[PBEsol] KZnP [P-6m2] (remark: without LO-TO splitting): maximum zone-center phonon frequency (no LO-TO splitting) = 329 cm⁻¹